Simulation summary

With r²SCAN, we obtain for titanium vanadium carbide (TiV2C2) [R-3m] an atomic volume of 10.6 A^3/atom.
Calculations on vanadium selenide (V2Se3) [C2/m] with r2SCAN+rVV10 yield an atomic volume of 20.2 A^3/atom.
With r2SCAN+rVV10, we obtain for magnesium beryllium selenide (MgBeSe2) [I-42d] an atomic volume of 21.1 A^3/atom.
With r2SCAN+rVV10, we obtain for ScInSe3 [Cmc21] an atomic volume of 25.5 A^3/atom.